Calculated properties

TASK run on ordered Ba0.5Sr0.25Ca0.25(11-20) slab [R3m], 8.3 Å thick film finished: calculated Eg = 0.0 eV